DFT results

Calculations on Ni<sub>3</sub>CoSi<sub>4</sub> in #26 ((001) in-plane biaxial strain of +2.4%) with SevenNet-l3i5 (machine-learned potential) yield an energy relative to the unstrained structure of 7.074 meV atom⁻¹ and an avg. in-plane stress (+ = tension) of 3.967 GPa.

With WC, we obtain for GeSiO4 in Cmmm (+1.5% biaxial strain in the (001) plane) an energy relative to the unstrained structure of 4.945 meV atom⁻¹ and an avg. in-plane stress (+ = tension) of 6.187 GPa.

With PBE, we obtain for InVS2Se2 in P-6m2 an average DOS within approximately ±0.2 eV of the Fermi level of 0.645 states/eV per atom, a spin polarisation near the Fermi level of -36.79 % and a largest single-site spin moment (m<sub>max</sub>) of 0.593 μ_B.

Calculations on CoMnTi<sub>2</sub> in #123 with LDA yield a magnetic moment per atom of 0.0 μB per atom.

In the lab, Mg3Sb2 (P-3m1) shows a band gap of 0.82 eV (hexagonal). With PBEsol, we obtain for magnesium antimonide (Mg<sub>3</sub>Sb<sub>2</sub>) in #164 a calculated bandgap energy of 0.2 eV.

With r2SCAN, we obtain for ZrLa<sub>4</sub>Si<sub>2</sub>O<sub>12</sub> in #148 ((0001) in-plane biaxial strain of -1.6%) a mean atomic volume of 12 A^3/atom.

With PET-MAD-S 1.6 (machine-learned potential), we obtain for PbSnSi in #8 (remark: without LO-TO splitting) a top zone-centre optical mode of 321 cm-1.

Calculations on Nb7Co6 in R-3m (-1% uniaxial strain along [0001]) with PBEsol yield an average DOS within approximately ±0.4 eV of the Fermi level of 1.045 states/eV per atom, an energy relative to the unstrained structure of 1.314 meV atom⁻¹ and an applied uniaxial stress (σ > 0 for tension) of -3.019 GPa.